DFT results

| formula | space group | system | functional | remark | energy gap E_g at the strain of maximum r2SCAN stress [eV] |
|---|---|---|---|---|---|
| Si | Fd-3m | in hydrostatic tension | HSE06 on r2SCAN geometries | on a coarse k-mesh that may miss the band edges | 0.00 |